First-principles data

formula	symmetry	theory	lowest optical phonon at the zone centre (negative if imaginary) [cm⁻¹]
SrNi4Ga2	I4/mcm	DFT (PBEsol)	44.80
Pt8Ag intermetallic	I4/mmm, tetragonal	DFT (PBEsol)	19.34
nickel antimonide Ni8Sb	I4/mmm, tetragonal	DFT (PBEsol)	144.2
TiPd8 intermetallic	I4/mmm, tetragonal	MACE-MPA-0 (machine-learned potential)	102.5
scandium indium sulfide Sc2InS	R3m, rhombohedral	vdW-DF3-opt2	87.27
YNi2Zn4 intermetallic	I4/mmm, tetragonal	PET-OMat-S (machine-learned potential)	91.44
LaNiSiN	P4/nmm	SevenNet-l3i5 (machine-learned potential)	70.82
Y3Rh2In intermetallic	P4/mmm, tetragonal	PET-MAD-S 1.6 (machine-learned potential)	54.69
V5Ir4Pt intermetallic	P4/mmm, tetragonal	DFT (PBEsol)	55.35
scandium cobalt arsenide Sc2CoAs	Amm2, orthorhombic	PET-OMat-S (machine-learned potential)	118.1
Fe2CoPtB2	Fmm2	DFT (PBEsol)	-50.13
Co2AgCu intermetallic	R3m, rhombohedral	EAM (force field)	59.91
tin platinum oxide SnPt2O6	C2/m, monoclinic	SevenNet-l3i5+D3(BJ) (machine-learned potential)	63.70
iridium germanide IrGe4	Ccce, orthorhombic	DFT (PBEsol)	71.24
Mg2Y3Sc	P4/mmm	DFT (PBEsol)	67.11
RhCo2Ni	P4mm	DFT (PBEsol)	137.4
ordered Hf0.5Zr1.5N	Amm2, orthorhombic	DFT (PBEsol)	40.99
Mg2PtSn intermetallic	P6_3/mmc, hexagonal	PET-OMat-S (machine-learned potential)	52.28
Sc3PtGa2Al3 intermetallic	P-62m, hexagonal	MACE-MPA-0 (machine-learned potential)	92.21
Sc6As5Se	C2/m, monoclinic	PET-MAD-S 1.6 (machine-learned potential)	111.4
Ta8Nb3 intermetallic	C2/m, monoclinic	PET-OMat-S (machine-learned potential)	67.55
Ba2SnBi2 intermetallic	Immm, orthorhombic	SevenNet-0 (machine-learned potential)	41.72
Rh2AgZn3 intermetallic	Cmmm, orthorhombic	DFT (PBEsol)	78.88
Ti4TaAl5 intermetallic	P4/mmm, tetragonal	DFT (PBEsol)	68.40
Ru2CaGeAs	I4mm, tetragonal	DFT (PBEsol)	140.1
La3Pt2Si4	C2/m	PET-OMat-S (machine-learned potential)	64.15
ordered Cd0.6Hg0.4Te	Imm2, orthorhombic	PET-OMat-S (machine-learned potential)	21.88
Au6Ag2In intermetallic	C2/m, monoclinic	PET-OMAD-S (machine-learned potential)	46.17
IrIn3	Cmcm	DFT (PBEsol)	56.97
Zr3C2N	P-3m1, trigonal	MACE-MPA-0 (machine-learned potential)	127.9
Sc2LaNO2	P-3m1, trigonal	SevenNet-l3i5 (machine-learned potential)	85.14
scandium telluride Sc2Te	C2/m, monoclinic	DFT (PBEsol)	48.35